Computed values

We ran PBE+U on As₂Gd₂Ni [P6₃/mmc, No. 194] and found that its formation energy is -1.21 eV/atom.
We ran GGA-PBEsol on MoPtSe₄ [P2/m, No. 10] (remark: not the ground state) and found that its density of states within about 0.2 eV of the Fermi level is 0.628 states/eV per atom and its largest spin moment on one atom is 0.000 μB.
When Fe₂GaInO₆ [P3̄m1, No. 164] is calculated with MACE-MPA-0 (machine-learned potential), the shear modulus (Hill average) is 49.73 GPa, the Young's modulus (Hill average) is 133.8 GPa, the elastic constant C11 is 214.2 GPa, the elastic constant C12 is 154.7 GPa, the elastic constant C13 is 85.04 GPa and the elastic constant C33 is 224.4 GPa.
We ran r²SCAN on N₂O₃Zr₃ [Cmc2₁, No. 36] (-2.25% biaxial strain in the (001) plane, other dimensions held) and found that its calculated smallest direct gap is 3.344 eV.
When In5BN6 [Cm] is calculated with GFN1-xTB (tight binding), the lowest optical phonon at the zone centre (negative if imaginary) is -513.7 cm⁻¹.
We ran PET-OMAD-S (machine-learned potential) on Al6P5As [Cm] and found that its bulk modulus is 80 GPa.
We ran LDA on As₂S₃Sb₂Te₃ [Cm, No. 8] and found that its formation energy is -0.11 eV/atom.
When CrMo₂N₄W [P3m1, No. 156] (-4.5% uniaxial strain along [0001]) is calculated with GGA-PBEsol, the lattice constant a is 2.830 Å, the lattice constant c is 10.63 Å, the density is 10.89 g/cm³, the mean distance to the nearest neighbour is 2.082 Å, the shortest distance from Cr to its first shell of neighbours is 2.019 Å and the longest distance from Cr to its first shell of neighbours is 2.039 Å.
When GaAlN2 [P3m1] (P3m1 order with 12% unlike pairs) is calculated with SevenNet-0+D3(BJ) (machine-learned potential), the formation energy is -1.08 eV/atom.
When GeO₈SiW₂ [I4̄, No. 82] is calculated with GGA-PBEsol, the volume is 10.1 Å³/atom.
When Ba2SeI2 [Ibam] is calculated with GGA-PBE, the density is 4.133 g/cm³, the mean distance to the nearest neighbour is 3.274 Å, the lattice constant a is 8.887 Å, the lattice constant b is 13.33 Å, the lattice constant c is 8.238 Å and the mean distance from the Se site to its 4 nearest neighbours is 3.111 Å.
When AsIn₄PSb₂ [Pm, No. 6] is calculated with MACE-MPA-0 (machine-learned potential), the volume is 31.8 Å³/atom.
We ran GGA-PBE on α-titanium (-0.5% biaxial strain in the (0001) plane) and found that its lattice constant a is 2.919 Å, its lattice constant c is 4.661 Å, its density is 4.622 g/cm³, its mean distance to the nearest neighbour is 2.876 Å, its shortest distance from Ti to its first shell of neighbours is 2.876 Å and its longest distance from Ti to its first shell of neighbours is 2.919 Å. In experiments on unstrained Ti (P63/mmc), the density is 4.5 g/cm³ (298 K). In experiments on unstrained Ti (hcp, P63/mmc), a = 2.95, c = 4.67 Å.
We ran CHGNet 0.3.0 (machine-learned potential) on N₃Nb₂V [Cm, No. 8] (+1% uniaxial strain along [001]) and found that its volume is 10.4 Å³/atom.
When Fe₃Li₂O₈Te [P6₃mc, No. 186] (+0.75% biaxial strain in the (0001) plane) is calculated with GGA-PBE, the volume is 11.0 Å³/atom.
We ran GGA-PBE on ordered Cd₀.₂₅Zn₀.₇₅Te [Amm2, No. 38] (+1.6% uniaxial strain along [001]) and found that its energy relative to the unstrained cell is 0.832 meV/atom and its uniaxial stress, positive in tension is 0.577 GPa.
When Al₁₀NbW [P312, No. 149] (+1.5% biaxial strain in the (0001) plane, other dimensions held) is calculated with GGA-PBE (remark: doubtful), the density of states within about 0.4 eV of the Fermi level is 0.319 states/eV per atom.
We ran r²SCAN on Pb2SSe [R-3m] and found that its shear modulus (Hill average) is 31.74 GPa, its Young's modulus (Hill average) is 80.24 GPa, its elastic constant C11 is 96.86 GPa, its elastic constant C12 is 29.94 GPa and its elastic constant C13 is 43.50 GPa.
We ran LDA on Mo₂Se₇Ta₂Te [Pm, No. 6] and found that its density of states within about 0.4 eV of the Fermi level is 0.378 states/eV per atom.
We ran PBE+U on Cr₃O₈Ta [Pc, No. 7] and found that its largest spin moment on one atom is 2.880 μB.
We ran GGA-PBE on BST50 [I4mm, No. 107] (-1% uniaxial strain along [100]) (remark: doubtful) and found that its hole mass (harmonic mean over directions) is 1.155 m_e.
We ran MACE-MPA-0 (machine-learned potential) on Al₆As₃NP₂ [P3m1, No. 156] and found that its bulk modulus is 85 GPa.
We ran PET-OMat-S (machine-learned potential) on chromium niobate [I4̄m2, No. 119] (+3% biaxial strain in the (001) plane) and found that its volume is 13.0 Å³/atom.
When PbS₂Sn [R3̄m, No. 166] is calculated with r2SCAN+rVV10 (remark: doubtful: so small a gap may close between the k-points), the calculated band gap is 0.10 eV. When PbS2Sn (Pnma) is measured, the optical gap is 1.05 eV.